Computed values

compound; symmetry; functional; calculated band-gap energy [eV]
tetragonal SrGa4; I4/mmm; LDA (VWN); 0.0